Computed values

formula & space group & case & functional & remark & ²⁹Si isotropic hyperfine coupling constant [MHz] & silicon-29 dipolar hyperfine coupling constant (A∥ − A_iso)/2 [MHz] \\
\hline
diamond cubic silicon & Fd-3m, no. 227 & Ag_Si, charge -2, spin 1/2, about C1 symmetry, nucleus: Si with 4 Si at 2.35 to 2.36 Å, 3.84 Å from the atom with the most spin & r2SCAN on HSE06 geometries & the isotropic part lacks core polarization & -23.0 & -2.97 \\
4H-silicon carbide & P63mc, no. 186 & Vac_Si–O_i complex, 4H polytype, charge -1, spin 1/2, on the hexagonal site of Si, about Cs symmetry, nucleus: Si with 4 C at 1.82 to 1.89 Å, 1.82 Å from the atom with the most spin, mean of 2 alike & r2SCAN on HSE06 geometries & the isotropic part lacks core polarization & 31.7 & 0.69 \\
β-silicon nitride & - & Y_Si, charge 0, spin 1/2, about Cs symmetry, nucleus: Si with 4 N at 1.73 to 1.75 Å, 3.32 Å from the atom with the most spin, mean of 4 alike & HSE & the isotropic part lacks core polarization & 4.25 & -0.51 \\
alpha-quartz silica & - & Al_Si–As_Si complex, charge -1, spin 1/2, about C1 symmetry, nucleus: Si with 4 O at 1.61 to 1.62 Å, 3.12 Å from the atom with the most spin & r2SCAN on HSE06 geometries & this charge is never the stable one; the isotropic part lacks core polarization & 3.86 & -1.61 \\
Si2N2O & Cmc21 & vacancy of N next to a vacancy of Si, charge +1, spin 1, about C1 symmetry, nucleus: Si with 2 O at 1.63 to 1.64 Å and 2 N at 1.72 to 1.93 Å, part of the defect, 3.31 Å from the atom with the most spin & r2SCAN on HSE06 geometries & the isotropic part lacks core polarization & -8.39 & -1.59 \\
HfSiO4 & I41/amd & Si on Hf's site, charge +2, spin 1, about C1 symmetry, nucleus: Si with 4 O at 1.57 to 1.67 Å, 3.29 Å from the atom with the most spin & HSE & a lower, rearranged state exists; the isotropic part lacks core polarization & 14.2 & 0.40 \\
zinc-blende SiGe & - & Vac_Ge–Vac_Si complex, an ordered alloy, charge +1, spin 1/2, about Cs symmetry, nucleus: Si with 4 Ge at 2.39 to 2.42 Å, 3.94 Å from the atom with the most spin, mean of 2 alike & r2SCAN on HSE06 geometries & the isotropic part lacks core polarization & -23.0 & -3.00 \\